First-principles data

Formula, Symmetry, System, Method, Result
NbV3C4, Pm-3m, -, WC, DOS within ~0.2 eV of EF 0.541 states/eV per atom
Sr2ScNbO6, Fm-3m, -, PBEsol, calculated band gap 2.77 eV
Na8SeO3, Pm-3m, -, PBEsol, K0 38 GPa
LiScAuAl, F-43m, -, PBEsol, lowest ω_opt(Γ) (< 0 if imaginary) 176.4 cm-1; one-third of the trace of the high-frequency dielectric tensor 19.59; average κL at 300 K 10.45 W m-1 K-1; Tr(κL)/3 at 300 K with zero isotopic mass variance 10.56 W m-1 K-1; long-wavelength refractive index n∞ averaged over polarisation directions 4.426; optical birefringence (extraordinary minus ordinary) 0.000
TaRhFe, P63/mmc, -, HSE06, formation energy per atom 0.05 eV/atom
scheelite ScVO4, -, (001) in-plane biaxial strain of +0.75%, G0W0+BSE, electron–hole binding energy of the lowest direct excitonic state 0.786 eV; lowest dipole-allowed exciton energy 3.544 eV; RI at 589 nm (incl. excitons) 2.410
Hf2ZrCo3Zn3In3, Imm2, -, HSE06, mixing enthalpy with respect to F-43m ZrCoZnIn and F-43m HfCoZnIn -0.303 meV atom⁻¹
SrCaI4, Cmmm, -, evGW@r2SCAN, calculated lowest direct bandgap 6.885 eV